Computed values

BaMg2In [Cmcm]; r²SCAN; compression modulus 30 GPa
LaAgAuSi2 [I-4m2]; r²SCAN; compression modulus 108 GPa
SnAu₅Si [P4/mmm]; r²SCAN; compression modulus 118 GPa
Ir₄Nb₃Mg [P4/mmm]; r²SCAN; compression modulus 219 GPa
CaCr₂P₄O₁₄ [P1]; r²SCAN+U; compression modulus 90 GPa
1T-IrTe₂; r²SCAN+rVV10; compression modulus 64 GPa; vs lab value: bulk modulus = 126 GPa
Li2TeO4 [P4122]; r²SCAN; compression modulus 75 GPa
InAl3Sb4 [P-43m]; r²SCAN+rVV10; compression modulus 54 GPa
C10H16Cl6 [C2/c]; r²SCAN+rVV10; compression modulus 13 GPa
HfCu3 [Pmmn]; r²SCAN; compression modulus 155 GPa
In₃Pt₂IrMg₃ [P-62m]; r²SCAN; compression modulus 76 GPa
Rh₅NiTi₂ [Pbam]; r²SCAN; compression modulus 246 GPa
Y3Ni19B10 [C2/m]; r²SCAN; compression modulus 218 GPa
RhAlO₃ [P6₃/mmc]; r²SCAN; compression modulus 242 GPa
InAg₅Sr [I-4m2]; r²SCAN; compression modulus 71 GPa
Co₂Pr₂SiC [Immm]; r²SCAN; compression modulus 104 GPa
In₂Pd₆Te [P-62m]; r²SCAN; compression modulus 128 GPa
Hf₃Mg₅ [P4/mmm]; r²SCAN; compression modulus 52 GPa
Ru3Rh [P63/mmc]; r²SCAN; compression modulus 327 GPa
C₅H₅BrCuN₃O₂ [P2₁/c]; r²SCAN+rVV10; compression modulus 18 GPa
BaSr2In9 [R-3m]; r²SCAN; compression modulus 39 GPa
BiIn₂Ag₂ [P4/mbm]; r²SCAN; compression modulus 59 GPa
CuTiSiAs [P4/nmm]; r²SCAN; compression modulus 131 GPa
Al₃Sr₃Si₂ [Cmcm]; r²SCAN; compression modulus 47 GPa